First-principles data

barium lutetium oxide (BaLu2O4) (#62) | PBE0 | net magnetic moment μ 0.00 μ_B/atom
copper gallium selenide (Cu3GaSe4) (#121) | DFT (r2SCAN) | net magnetic moment μ 0.00 μ_B/atom
CsICl2 (R-3m) | optB86b-vdW | net magnetic moment μ 0.00 μ_B/atom
La3Sb2O (#62) | r²SCAN+rVV10 (remark: the magnetic order is undecided) | net magnetic moment μ 0.04 μ_B/atom
berndtite (tin disulfide) (#164) | r²SCAN+rVV10 | net magnetic moment μ 0.00 μ_B/atom
magnesium mercury selenide (Mg2HgSe3) (#44) | r²SCAN+rVV10 | net magnetic moment μ 0.00 μ_B/atom
chromium boride (Cr5B3) (#140) | DFT (r2SCAN) | net magnetic moment μ 0.00 μ_B/atom
MgCoNi intermetallic (#63) | DFT (r2SCAN) | net magnetic moment μ 0.70 μ_B/atom
Li3Mg4Ni intermetallic (#123) | DFT (r2SCAN) | net magnetic moment μ 0.00 μ_B/atom
MnFeSiO4 (#62) | r²SCAN+U | net magnetic moment μ 0.00 μ_B/atom
MAX-phase V2GaC | DFT (r2SCAN) | net magnetic moment μ 0.00 μ_B/atom
YScSe3 (Cmcm) | r²SCAN+rVV10 | net magnetic moment μ 0.00 μ_B/atom